Simulation summary

thermal ALD of Pt on Pt(111) from Pt(CH3)2(CO)2, then NH3, then H2, doses: 10 Pa for 2 s then 100 Pa for 10 s then 100 Pa for 10 s, with 5 s purges by a mean-field microkinetic model on optB88-vdW//rev-vdW-DF2 (worse than guessing on published processes) (remark: this model missed its lab check; the model has no sink for the precursor's carbon, so any that stays limits growth; no sign that the precursor is stable; saturation is unsure, as dense layers rebuild the surface) -> high-temperature end of the ALD window for a scan from 50 to 400 °C 400 °C
thermal ALD of Co on Co(0001) from Co(Me-amd)2, then N2O, doses: 10 Pa for 2 s then 100 Pa for 10 s, with 5 s purges, Me-amd: N,N'-dimethylacetamidinate by a mean-field microkinetic model on r2SCAN+rVV10//rev-vdW-DF2 (worse than guessing on published processes) (remark: this model missed its lab check; the model has no sink for the precursor's carbon, so any that stays limits growth; no sign that the precursor is stable; the precursor may be bound too weakly, as this method favours another spin; saturation is unsure, as dense layers rebuild the surface) -> high-temperature end of the ALD window for a scan from 50 to 400 °C 400 °C